Task: estimate the r2SCAN result for a (110) slab of zinc selenide (12.0 Å thick film).
Answer: computed minimum direct band gap 2.253 eV
In the lab, bulk ZnSe (F-43m) shows a band gap of 2.7 eV (bulk).

Task: estimate the PBE+D3(BJ) result for the (100) surface of ZnSnN2 (space group Pca21) (8.9 Å film).
Answer: computed energy band gap 0.17 eV